Computed values

* rhombohedral Sc<sub>4</sub>Ir<sub>2</sub>Cu (R-3m, rhombohedral): r²SCAN states at the Fermi level 0.62 per eV per atom
* tetragonal RuPt<sub>3</sub> (P4/nmm, tetragonal): r²SCAN (remark: metallic, and in good metals electrons carry most of the heat) bulk over shear modulus 3.15, longitudinal sound speed 4.60 km/s, transverse sound speed 2.18 km/s, mean sound speed 2.45 km/s, Debye temperature 297 K, minimum lattice thermal conductivity 0.83 W/(m K)
* orthorhombic CsBiMgF<sub>6</sub> (Imma, orthorhombic): r²SCAN nearest neighbours (Mg–F) 1.91 Å, nearest neighbours (Bi–F) 2.26 Å, nearest neighbours (Cs–F) 3.19 Å
* Sn2GeAsP2 (Fmm2): r²SCAN mean Bader basin volume (Sn) 20.4 Å³, mean Bader basin volume (Ge) 18.6 Å³, mean Bader basin volume (As) 24.4 Å³, mean Bader basin volume (P) 23.4 Å³
* Y2ScMg (P4/mmm): r²SCAN interband ε2 (3 eV) 9.7, interband ε2 (5 eV) 4.4
* orthorhombic HfNiGa<sub>2</sub> (Cmcm, orthorhombic): r²SCAN interband ε2 (3 eV) 15, interband ε2 (5 eV) 13
* cubic Rb<sub>2</sub>KMoF<sub>6</sub> (Fm-3m, cubic): HSE06 computed band gap 3.8 eV
* tetragonal Ba<sub>2</sub>Bi<sub>4</sub>Sb (I4/mmm, tetragonal): r2SCAN+rVV10 interband ε2 (0.5 eV) 107, interband ε2 (0.75 eV) 50, interband ε2 (1 eV) 29, interband ε2 (1.25 eV) 22, interband ε2 (1.5 eV) 15, interband ε2 (2 eV) 6.4
* tetragonal CrRh<sub>5</sub>Al<sub>4</sub> (P4/mmm, tetragonal): r²SCAN net moment 0.0 μB per atom
* tetragonal La<sub>4</sub>YAs<sub>5</sub> (I4/m, tetragonal): r2SCAN+rVV10 interband ε2 (0.5 eV) 7.2, interband ε2 (0.75 eV) 10, interband ε2 (1 eV) 9.5, interband ε2 (1.25 eV) 8.8, interband ε2 (1.5 eV) 8.7, interband ε2 (2 eV) 8.6
* rhombohedral Ba4Th3PuN8 (R-3m): r²SCAN net moment 0.2 μB per atom
* orthorhombic Rb<sub>3</sub>PS<sub>4</sub> (Pnma, orthorhombic): r2SCAN+rVV10 energy above hull 0.0 meV/atom, cohesive energy 3.50 eV/atom, density 2.97 g/cm³